compound; space group; case; functional; remark; result; experiment
tetragonal AgGaGeSe4; I-4; -; r²SCAN; -; volume per atom 25.5 Å³/atom; -
B-Ta2O5; C2/c; -; r²SCAN; -; "electronic part of the relative permittivity (ε_el) 5.14; lowest Γ-point optical vibrational wavenumber 85 cm^-1; wavenumber of the highest vibrational mode at the Brillouin zone center with TO–LO splitting 986 cm^-1"; Ta2O5 (phase not stated): electronic permittivity = 4.84 (from refractive index squared)
tetragonal K3V(O2)4; I-42m; -; r²SCAN; -; "maximum electromechanical coupling coefficient k_t² 1.5 %; maximum longitudinal piezoelectric strain coefficient 8.6 pC/N; maximum longitudinal piezoelectric stress coefficient 0.27 C m⁻²; maximum e31,f 0.59 C m⁻²; g_33,max 104.0 mV m/N; piezoelectric d coefficient for hydrostatic loading 0.0 pC/N"; -
tetragonal TiTcRuSb; P4/nmm; -; PBEsol, quasi-harmonic to first order; -; "orientationally averaged linear TEC α at T = 300 K (GGA-PBEsol) 7.4 ppm/K; mean linear CTE (300–1000 K, PBEsol) 7.9 ppm/K; PBEsol Grüneisen parameter γ at 300 K 2.02; α_V B_T (300 K, PBEsol) 5.12 MPa/K"; -
LuAlCO; P3m1; -; r²SCAN; -; E_f -1.87 eV per atom; -
anatase TiO2; -; -; DD-r2SCANH; -; excess of the smallest direct bandgap over the fundamental bandgap at the DD-r2SCANH level 0.35 eV; -
SrTaN2; R-3m; -; r²SCAN; -; "ρ_calc 9.35 g/cm^3; ΔE vs. competing phases 144 meV/atom; atomisation energy per atom 6.05 eV per atom; N(E_F) 0.34 per eV per atom"; -
hexagonal In4NbMoS4; P-6m2; -; r2SCAN, for the best-conducting or the mean polarisation; -; first plasmon energy E_p (best-conducting or mean polarisation) 9.16 eV; -
trigonal Ra3Mg2Hg; P-3m1; -; r²SCAN; -; E_f -0.14 eV per atom; -
Hg2NbCl7; Cc; temperature: 300, bands: hse06, carriers: holes, doping: 19; AMSET (r2SCAN's bands fitted to HSE06's, with spin-orbit coupling); -; "ratio of POP to total scattering rate for holes in the pristine crystal at T = 300 K 90 %; polar optical phonon scattering rate of holes in the pure crystal at 300 K 581.5 per ps; Seebeck coefficient calculated with AMSET at 300 K and a hole concentration of 10¹⁹ cm⁻³ 472 μV K⁻¹"; -
cubic ZrAl3; -; -; LDA; -; calculated band gap 0.00 eV; ZrAl3 (tetragonal, I4/mmm): band gap = 0 eV (a metal, no gap)
rhombohedral KYGe4; R-3m; -; GGA-PBEsol; -; "ρ_calc 4.67 g/cm^3; N(E_F) 0.23 per eV per atom"; -
rhombohedral Sn2SeI2; R-3m; -; HSE; -; calculated direct band gap 1.07 eV; -
trigonal SiAsH; P3m1; -; GGA-PBEsol; -; calculated direct band gap 2.70 eV; -
orthorhombic Na2Si2O5; Ccc2; -; r²SCAN; -; ion-clamped dielectric constant (r²SCAN) 2.24; -
tetragonal Li2(BF4)F; I41/amd; -; r2SCAN, of the electrons alone, at long wavelengths; -; "refractive index n 1.359; linear birefringence 0.010"; -
GdIrH6; F-43m; -; r²SCAN; -; net spin moment 0.88 Bohr magnetons per atom; -
rock-salt CaO; -; -; HSE; -; calculated band gap 5.31 eV; band gap = 6.9 eV (direct, from optical data)
Th4SbTe3; Pm-3m; -; r²SCAN; -; volume per atom 31.8 Å³/atom; -
cubic AgRhS2; Fd-3m; -; r2SCAN, of the electrons alone, at long wavelengths; -; "refractive index n 4.693; linear birefringence 0.000"; -
tetragonal Sr(PF6)Cl; P4/nmm; gap: G0W0, wavelength: 157, thickness: 500; r²SCAN; -; calculated E_P at the smallest direct gap 1.92 eV; -
tetragonal Bi3O2S3; I4/mmm; -; r2SCAN+rVV10; or more; "maximum directional electron effective mass 50 mₑ; hole effective mass in the heaviest direction 50 mₑ"; -
monoclinic Ba2Ti2SiO8; Cm; -; r²SCAN; -; "ρ_calc 4.30 g/cm^3; ΔE vs. competing phases 54 meV/atom; atomisation energy per atom 6.43 eV per atom"; -
rhombohedral Bi3InS6; R3m; -; r2SCAN+rVV10, averaged at 300 K; -; average effective mass of holes 1.02 mₑ; -